Formula, Case, Theory, Remark, Thermochemical threshold at 0 K [eV]
"process e⁻ + Co(CO)(NO)(PH3) → Co(CO)(NO)⁻ + PH3 (DEA, gas phase)", -, CCSD(T)//ωB97X-D3(BJ), not checked against measurements; some of this molecule's thresholds have a large triples correction, -0.14
gas-phase dissociative ionization e⁻ + Cu(acac)(SMe2) → Cu(SMe2) + acac⁺ (rearranged) + 2 e⁻, acac: acetylacetonato, B2GP-PLYP-D3(BJ)//ωB97X-D3(BJ), not checked against measurements, 12.68